Task: estimate the r2SCAN+rVV10//rev-vdW-DF2 result for the step BH3* + F* → BH2* + HF* on Ir(211) with a preadsorbed F coverage of 12.8 nm⁻² (surface cell area 1.09 nm²) (remark: the same calculation in rev-vdW-DF2 missed its lab check on clean surfaces' barriers; the layer rearranges into a higher form than its reference, and a lower one may exist).
Answer: activation energy relative to the separately adsorbed reactants 0.25 eV